formula, system, theory, remark, result
ZnTe (F-43m) with N on 3.12% of the Te sites (5.6×10²⁰ cm⁻³), "periodic array of neutral dopants, at the undoped r2SCAN+rVV10 lattice, no spin-orbit coupling", r²SCAN, not checked against measurements, "energy of the VBM above the Fermi level for the undoped host at the same hole concentration, assuming rigid bands 0.160 eV; Fermi-level density of states N(EF) for the same number of holes in rigid host bands 5.3e+21 per eV per cm³"
GaP (F-43m) with a substitutional carbon concentration of 1.5×10²¹ cm⁻³ (6.25% of the phosphorus sublattice), "without spin-orbit coupling, periodic arrangement of neutral dopant atoms, undoped bulk r2SCAN cell dimensions", TASK on r2SCAN geometries, not checked against measurements, "energy of the VBM above the Fermi level for the undoped host at the same hole concentration, assuming rigid bands 0.356 eV; Fermi-level density of states N(EF) for the same number of holes in rigid host bands 6.9e+21 per eV per cm³"
carbon-doped AlAs (F-43m) with a dopant concentration of 6.8×10²⁰ atoms/cm³ (3.12% of the arsenic replaced), "without spin-orbit coupling, periodic arrangement of neutral dopant atoms, undoped bulk r2SCAN cell dimensions", TASK on r2SCAN geometries, not checked against measurements, "energy of the VBM above the Fermi level for the undoped host at the same hole concentration, assuming rigid bands 0.145 eV; Fermi-level density of states N(EF) for the same number of holes in rigid host bands 6.9e+21 per eV per cm³"
tin-doped InSb (F-43m) with a dopant concentration of 4.5×10²⁰ atoms/cm³ (3.12% of the antimony replaced), "periodically arranged neutral impurities, cell dimensions from r2SCAN+rVV10 for the undoped crystal, no spin-orbit interaction", r²SCAN, not checked against measurements, EV − EF (undoped host with the same number of holes in jellium) 0.199 eV
CdTe (F-43m) with As on 3.12% of the Te sites (4.5×10²⁰ cm⁻³), "periodic array of neutral dopants, at the undoped r2SCAN+rVV10 lattice, no spin-orbit coupling", HSE06 on r2SCAN geometries, not checked against measurements, penetration of the Fermi level into the valence band 0.121 eV; energy difference between the conduction band edge and the Fermi level (Ec − EF) 1.588 eV
zinc-doped InSb (F-43m) with a dopant concentration of 2.3×10²⁰ atoms/cm³ (1.56% of the indium replaced), "periodically arranged neutral impurities, cell dimensions from r2SCAN+rVV10 for the undoped crystal, no spin-orbit interaction", TASK on r2SCAN geometries, not checked against measurements, EV − EF (undoped host with the same number of holes in jellium) 0.134 eV
"Ge:V (Fd-3m, [V] = 6.8×10²⁰ cm⁻³, 1.56% of Ge sites)", "neutral dopants in a periodic supercell, undoped r2SCAN lattice parameters, without SOC, CBM taken at L", HSE06 on r2SCAN geometries, not checked against measurements, penetration of the Fermi level into the valence band 0.237 eV; energy difference between the conduction band edge and the Fermi level (Ec − EF) 1.113 eV
lithium-doped ZnSe (F-43m) with a dopant concentration of 3.4×10²⁰ atoms/cm³ (1.56% of the zinc replaced), "without spin-orbit coupling, periodic arrangement of neutral dopant atoms, undoped bulk r2SCAN cell dimensions", TASK on r2SCAN geometries, not checked against measurements, EV − EF (undoped host with the same number of holes in jellium) 0.092 eV
GaSb (F-43m) with Mg on 3.12% of the Ga sites (5.5×10²⁰ cm⁻³), "periodic array of neutral dopants, at the undoped r2SCAN+rVV10 lattice, no spin-orbit coupling", TASK on r2SCAN geometries, not checked against measurements, EV − EF (undoped host with the same number of holes in jellium) 0.272 eV
beryllium-doped GaP (F-43m) with a dopant concentration of 3.9×10²⁰ atoms/cm³ (1.56% of the gallium replaced), "without spin-orbit coupling, periodic arrangement of neutral dopant atoms, undoped bulk r2SCAN cell dimensions", r²SCAN, not checked against measurements, EV − EF (undoped host with the same number of holes in jellium) 0.137 eV
GaSb (F-43m) with Ge on 1.56% of the Sb sites (2.7×10²⁰ cm⁻³), "periodic array of neutral dopants, at the undoped r2SCAN+rVV10 lattice, no spin-orbit coupling", LAK on r2SCAN geometries, not checked against measurements, "energy of the VBM above the Fermi level for the undoped host at the same hole concentration, assuming rigid bands 0.164 eV; Fermi-level density of states N(EF) for the same number of holes in rigid host bands 2.6e+21 per eV per cm³"